DFT results

At the rev-vdW-DF2 level, the surface reaction cyclo[CH2CH2CH2CH2CHCH](ads) → cyclo[CH2CH2CH2CHCHCH](ads) + H(ads) on Ir(211) (remark: this method missed its lab check) shows an activation barrier from the adsorbed reactant of 0.17 eV and an energy of the transition state relative to the gas-phase reactant of -1.92 eV.